First-principles data

PET-OMat-S (machine-learned potential) gives the Pt-Ni compound PtNi5 (space group P-6m2) (ε_biax = -1.5% in the (0001) plane) a lowest optical-branch frequency at the BZ center (negative for an imaginary mode) of 46.99 cm-1.
DFT (PBEsol) predicts that the Sc-Zr-Ru-Co compound ScZrRuCo (space group P4mm) (ε_biax = +2.4% in the (100) plane) has a lowest optical-branch frequency at the BZ center (negative for an imaginary mode) of 110.9 cm-1.